Computed values

Formula  Case  Method  Remark  Energy of the final state relative to the neutral passivated site alone and an electron at the conduction edge of Si [eV]
model 2 of the SiO2/Si(001) interface  Si dangling bond (backed by three Si, a model of the Pb1 centre) near the interface, 1.1 Å into the Si from interface 2, total charge -1, reaction: Si-H → H in one of that atom's back bonds  HISS  one path at one site in one model; the bonds that change differ from those named; the same calculation in HSE06 missed its lab check  1.88